First-principles data

[HSE06] Au₃LuPd (space group Cm) (remark: doubtful: it includes the strain energy of another functional's geometry): energy of mixing from LuPd4 and LuAu4 in the I4/m structure = -32.34 meV/atom